Simulation summary

## Co(CH3CH(CH2)CH3)Cl adsorbed on Al/Co-terminated CoAl(110)
rev-vdW-DF2 results
remark: the program warned about an electronic state
shortest adsorbate-to-substrate Co–Al bond distance: 2.29 angstrom
shortest cobalt-cobalt bond from adsorbate to surface: 2.47 angstrom
shortest adsorbate-to-substrate C–Co bond distance: 2.09 angstrom
shortest adsorbate-to-substrate Cl–Co bond distance: 2.29 angstrom
intra-adsorbate Co–C bond length: 2.04 angstrom
intra-adsorbate Co–H bond length: 1.64 angstrom